First-principles data

compound & space group & case & method & remark & result & measured \\
\hline
orthorhombic TaZr$_{2}$Mn & Immm, orthorhombic & - & MACE-MPA-0 (machine-learned potential) & - & bulk elastic modulus 134 GPa & - \\
D03 Fe$_{3}$Ga & - & +4.5% shear deformation between [001] and [110] & PBEsol & - & magnetic moment 1.47 μB per atom & - \\
Cu3Si2 & R-3m & +3.38% shear strain between [0001] and [1-100] & PET-OMAD-S (machine-learned potential) & - & min. optical phonon freq. at Γ (imag. as negative) 81.21 cm-1 & - \\
rhombohedral TaNbCo$_{3}$Cu & R3m, rhombohedral & - & HSE12s & - & V/N 12.8 Å3/atom & - \\
trigonal In$_{3}$Sb$_{2}$ & P$\bar{3}$m1, trigonal & - & SCAN & - & V/N 30.2 Å3/atom & - \\
trigonal PtPbBiO$_{6}$ & P312, trigonal & (0001) biaxial strain, ε = -1.2% & HSE06 & without LO-TO splitting & highest Γ-point phonon frequency 594 cm-1 & - \\
monoclinic strontium metaniobate & C2/m, monoclinic & - & MACE-MPA-0+D3(BJ) (machine-learned potential) & - & G$_{VRH}$ 41.52 GPa; aggregate Young's modulus Y (VRH) 107.9 GPa; highest Γ-point phonon frequency of the simulation cell 802.4 cm-1; Poisson's ratio ν$_{H}$ in the Hill approximation 0.300; longitudinal wave velocity of the polycrystalline aggregate 5.633 km/s; speed of sound (shear waves, polycrystal) 3.012 km/s & - \\
rhombohedral VFe$_{2}$Ni & R$\bar{3}$m, rhombohedral & - & PBEsol & - & magnetic moment 0.89 μB per atom & - \\
orthorhombic Mo$_{2}$VSi$_{6}$ & C222, orthorhombic & - & LAK & doubtful: it includes the strain energy of another functional's geometry & formation energy from the elements -0.36 eV per atom & - \\
tetragonal NbRh$_{3}$Ga$_{2}$ & P4/mmm, tetragonal & - & HSE06 & - & density of states within about 0.2 eV of the Fermi energy 0.261 states/eV per atom & - \\
cubic Laves phase HfCr$_{2}$ & - & - & PBEsol & - & density of states within about 0.2 eV of the Fermi energy 0.572 states/eV per atom & - \\
low-pressure magnesium boronitride & - & (0001) biaxial strain, ε = +0.75% & PET-MAD-S 1.6 (machine-learned potential) & without LO-TO splitting & highest Γ-point phonon frequency 1786 cm-1 & - \\
Ba2S3 & P-1 & - & PBEsol & - & mass density 4.290 g/cm^3; average nearest-neighbor distance ⟨d$_{NN}$⟩ 2.707 Å; lattice parameter a 4.849 Å; cell length b 4.875 Å; lattice constant c 6.359 Å; average distance from S to the nearest atom 2.466 Å & Ba2S3 (I41md): density 4.13 g/cm³ (single crystal, X-ray density, X-ray diffraction) \\
hexagonal Pt$_{2}$Ge & P6$_{3}$/mmc, hexagonal & with the lattice vectors of Ni$_{2}$Ge & r2SCAN & without LO-TO splitting & highest Γ-point phonon frequency 363 cm-1 & - \\
tetragonal Li$_{2}$InGaO$_{4}$ & I$\bar{4}$, tetragonal & pressure: 6 GPa & B3PW91 & - & calculated lowest direct band-gap energy E$_{dir}$ 4.313 eV & - \\
PbGeO4 & P21/c & - & WC & - & V/N 11.0 Å3/atom & - \\
tetragonal Zn$_{2}$SeTe & I$\bar{4}$2d, tetragonal & - & BEEF-vdW & - & hole eff. mass (directional harmonic avg.) 0.207 m_0 & - \\
monoclinic Li$_{2}$MgThTe$_{4}$ & P2/m, monoclinic & - & PBEsol & doubtful & static dielectric constant 22.5 & - \\
rhombohedral MgZn$_{4}$S$_{3}$Se$_{2}$ & R3m, rhombohedral & [1$\bar{1}$00] axis strained uniaxially by +2.4% & PBEsol+D3(BJ) & - & V/N 21.3 Å3/atom & - \\
monoclinic CuPdIn & C2/m, monoclinic & - & MACE-MPA-0 (machine-learned potential) & - & min. optical phonon freq. at Γ (imag. as negative) 55.69 cm-1 & - \\
tetragonal MgNi$_{2}$Al & P4/mmm, tetragonal & - & PBEsol & without LO-TO splitting & highest Γ-point phonon frequency 328 cm-1 & - \\
hexagonal WRh$_{3}$ & P6$_{3}$/mmc, hexagonal & - & AM05 & - & density of states within about 0.2 eV of the Fermi energy 0.731 states/eV per atom & - \\
monoclinic GaCl$_{2}$I & C2/m, monoclinic & - & HSE06+D3 & - & V/N 37.1 Å3/atom & - \\
rhombohedral Rb$_{3}$SbTe$_{3}$ & R3m, rhombohedral & - & HSE06 & - & calculated band gap E$_{g}$ 1.84 eV & - \\